{"compound": "SnPb₃S₄", "space_group": "C2/m", "system": "ordered, space group C2/m, 46% unlike pairs", "method": "PET-MAD-S 1.6 (machine-learned potential)", "energy relative to the C2/m order with 42% unlike pairs [meV/atom]": -0.107}